Simulation summary

When Ba3InS4Br (P-43m) is calculated with r²SCAN, the calculated density is 3.87 g cm⁻³, the E$_{compound}$ − E$_{competing}$ phases is 124 meV/atom and the atomization energy per atom is 4.31 eV atom⁻¹.

We ran r2SCAN+U on MnTi$_6$WO$_{16}$ (Pmmm, no. 47) and found that its magnetic moment is 0.0 μ_B/atom.

We ran HSE06 on Rb$_3$K$_5$O$_4$ (P-43m, no. 215) and found that its calculated minimum vertical gap between the valence and conduction bands is 2.90 eV.

We ran PBE on EuGa$_2$ (Fd-3m, no. 227) and found that its magnetic moment is 0.0 μ_B/atom.